Calculated properties

ZrRa2O4 (space group I4/mmm, #139), neutral missing Zr atom, 35-atom supercell, referenced to the pure elements
functional: DFT-HSE06
remark: doubtful: it includes the strain energy of another functional's geometry
defect formation energy: 17.06 eV

BeCdZn2S4 (space group Cm), neutral Be vacancy (site 2 of 2), 32-atom cell, from the pure elements
functional: r2SCAN+D3(BJ)-ATM
remark: doubtful: it includes the strain energy of another functional's geometry
defect formation energy: 4.25 eV

WBe12 (space group I4/mmm, #139), neutral missing Be atom (10-fold site), Be-rich limit, 52-atom supercell
functional: OFR2
remark: doubtful: it includes the strain energy of another functional's geometry
defect formation energy: 1.47 eV

SnPbS2 (space group R-3m, #166), neutral S on the Sn site, 32-atom supercell, referenced to the pure elements
functional: r2SCAN+rVV10
defect formation energy: 1.82 eV

Ag2CuSiS4 (space group I-4), neutral Ag vacancy (site 1 of 2), 32-atom cell, from the pure elements
functional: DFT (LDA)
remark: doubtful: it includes the strain energy of another functional's geometry
defect formation energy: 1.25 eV

Ni7Ir3 (space group C2/m, #12), neutral missing Ni atom (site 2 of 4), Ir-rich limit, 30-atom supercell
functional: DFT-PBEsol
defect formation energy: 1.90 eV

Ta2PdC (space group R-3m), neutral Pd vacancy, 28-atom cell, from the pure elements
functional: DFT-PBEsol
defect formation energy: 2.76 eV

CsGaSe2 (space group C2/c), neutral Cs vacancy, 32-atom cell, from the pure elements
functional: DFT-PBEsol
defect formation energy: 3.59 eV

ordered CdS0.5Se0.5 (space group Cm, #8), neutral missing Cd atom (site 2 of 4), 32-atom supercell, referenced to the pure elements
functional: DFT-r2SCAN
defect formation energy: 4.30 eV

ZnLaCa (space group I4mm, #107), neutral missing Ca atom, 27-atom supercell, referenced to the pure elements
functional: DFT-PBEsol
defect formation energy: 1.86 eV

AgMgF4 (space group P21/c, #14), neutral missing Ag atom, 24-atom supercell, referenced to the pure elements
functional: DFT-HSE06
remark: doubtful: it includes the strain energy of another functional's geometry
defect formation energy: 2.45 eV

Mg2Cd2ZnTe5 (space group Cm), neutral Mg-on-Zn antisite, 40-atom cell, from the pure elements
functional: DFT (LDA)
remark: doubtful: it includes the strain energy of another functional's geometry
defect formation energy: -1.17 eV

In4Ca3Ge2 (space group P31m, #157), neutral missing In atom (12-fold site), 27-atom supercell, referenced to the pure elements
functional: MACE-MPA-0 (machine-learned potential)
defect formation energy: 0.44 eV

Ti8CN3 (space group P-4m2, #115), neutral missing Ti atom (site 3 of 4), 24-atom supercell, referenced to the pure elements
functional: PET-MAD-S 1.6 (machine-learned potential)
defect formation energy: 4.40 eV

MoTaS3Se (space group R3m, #160), neutral missing Se atom, 24-atom supercell, referenced to the pure elements
functional: SevenNet-l3i5 (machine-learned potential)
remark: doubtful: it includes the strain energy of another functional's geometry
defect formation energy: 2.20 eV

Cu6SnO8 (space group Fm-3m), neutral Cu interstitial, 30-atom cell, from the pure elements
functional: DFT-HSE06
remark: doubtful: it includes the strain energy of another functional's geometry
defect formation energy: 2.13 eV

Ca2Sr5 (space group C2/m, #12), neutral missing Sr atom (site 3 of 3), Ca-rich limit, 28-atom supercell
functional: MACE-MPA-0 (machine-learned potential)
defect formation energy: 0.97 eV

VZrSi2O7 (space group C2, #5), neutral interstitial H, 33-atom supercell, referenced to the pure elements
functional: DFT-r2SCAN
defect formation energy: 1.42 eV

beta-B3Si, neutral B interstitial, B-rich limit, 32-atom supercell
functional: DFT (LDA)
remark: doubtful: it includes the strain energy of another functional's geometry
defect formation energy: 3.29 eV

Pt5TiP (space group P4/mmm, #123), neutral Ti on the P site, 28-atom supercell, referenced to the pure elements
functional: DFT-r2SCAN
defect formation energy: -0.65 eV

Au5Ag4Zn4 (space group P-1), neutral Au vacancy (next to 8 Au and 4 Zn), 26-atom cell, from the pure elements
functional: DFT (LDA)
remark: doubtful: it includes the strain energy of another functional's geometry
defect formation energy: 1.50 eV

TiMnFe4 (space group F-43m), neutral Mn vacancy, 24-atom cell, from the pure elements
functional: TM
remark: doubtful: it includes the strain energy of another functional's geometry
defect formation energy: 3.45 eV

Hg3Cd3S4Te2 (space group P3m1, #156), neutral missing Hg atom (site 3 of 3), 48-atom supercell, referenced to the pure elements
functional: r2SCAN+SOC
defect formation energy: 1.01 eV

Al2Mg3GeO8 (space group Cm, #8), neutral Al on the Mg site (site 3 of 3), 28-atom supercell, referenced to the pure elements
functional: DFT-HSE06
remark: doubtful: it includes the strain energy of another functional's geometry
defect formation energy: 1.09 eV

Ca4NBiSe (space group Cmcm, #63), neutral missing Ca atom (site 3 of 3), 28-atom supercell, referenced to the pure elements
functional: PET-MAD-S 1.6+D3(BJ) (machine-learned potential)
defect formation energy: 3.79 eV

Mn2La2BaO7 (space group I4/mmm, #139), neutral Ba on the La site, 24-atom supercell, referenced to the pure elements
functional: DFT-PBEsol
defect formation energy: 1.72 eV

MgLaCu (space group P-62m), neutral Cu vacancy (9-fold site), 27-atom cell, from the pure elements
functional: DFT-HSE06
remark: doubtful: it includes the strain energy of another functional's geometry
defect formation energy: 0.72 eV

Ga5CoIr6 (space group Immm, #71), neutral missing Ga atom (site 3 of 3), 24-atom supercell, referenced to the pure elements
functional: OFR2
remark: doubtful: it includes the strain energy of another functional's geometry
defect formation energy: 1.91 eV

Ga2Au6Ca (space group P-31m, #162), neutral Ga interstitial, 27-atom supercell, referenced to the pure elements
functional: SevenNet-0 (machine-learned potential)
defect formation energy: 0.25 eV

half-Heusler RuHfSb, neutral missing Hf atom, 24-atom supercell, referenced to the pure elements
functional: DFT-HSE06
remark: doubtful: it includes the strain energy of another functional's geometry
defect formation energy: 2.93 eV

Zn5CdMgO7 (space group R3m, #160), neutral missing O atom (site 2 of 7), 42-atom supercell, referenced to the pure elements
functional: DFT (LDA)
remark: doubtful: it includes the strain energy of another functional's geometry
defect formation energy: 4.65 eV

In2CuPd9 (space group P4/mmm, #123), neutral missing Pd atom (site 1 of 4), 24-atom supercell, referenced to the pure elements
functional: PET-MAD-S 1.6 (machine-learned potential)
defect formation energy: 1.37 eV